Calculated properties

When the reaction Ru(EtCp)2 → C14H17Ru* + H* (by C-H scission; Ru(EtCp)2 = bis(ethylcyclopentadienyl)ruthenium) at a full inhibitor layer of hexafluoroacetylacetone (enol) (bound by Hhfac → C5HO2F6* + ½ H2; 2.5 per nm²) on bare ruthenium(0001) (simulation cell cross-section 1.57 nm²) is calculated with r²SCAN+rVV10 (remark: the inhibitors move aside, over an unknown barrier), the Bader charge of the reacting C atom at the transition state is -0.16 e and the Bader charge of the reacting H atom at the transition state is -0.02 e. When the reaction HfCp(NMe2)3 → C11H22HfN3* + H* (by C-H scission; HfCp(NMe2)3 = (cyclopentadienyl)tris(dimethylamido)hafnium) at a full inhibitor layer of methanesulfonic acid (bound by MeSO3H → CH3SO3* + ½ H2; 6.1 per nm²) on bare tungsten(110) (simulation cell cross-section 1.48 nm²) is calculated with r²SCAN+rVV10 (remark: an inhibitor lifts off the surface, over an unknown barrier; an unconfirmed saddle; includes a rearrangement of the surface; the inhibitors move aside, over an unknown barrier), the Bader charge of the reacting C atom at the transition state is 0.60 e and the Bader charge of the reacting H atom at the transition state is -0.27 e. When the reaction GaMe3 → C3H8Ga* + H* (by C-H scission; GaMe3 = trimethylgallium) at a full inhibitor layer of aniline (bound by aniline → C6H6N* + ½ H2; 2.6 per nm²) on bare molybdenum(110) (simulation cell cross-section 1.54 nm²) is calculated with r²SCAN+rVV10 (remark: the inhibitors move aside, over an unknown barrier), the Bader charge of the reacting C atom at the transition state is -0.69 e and the Bader charge of the reacting H atom at the transition state is -0.09 e.